DFT results

r²SCAN gives CoNi2Fe3 in C2/m (remark: doubtful: it relaxed to a cell whose proportions differ from the given one's by over 8%) an energy of mixing from NiFe and CoFe in the P4/mmm structure of 71.07 meV/atom, a Poisson's ratio (Hill average) of 0.347, a longitudinal speed of sound in a polycrystal of 5.628 km/s, a transverse speed of sound in a polycrystal of 2.726 km/s and an elastic Debye temperature of 405.9 K.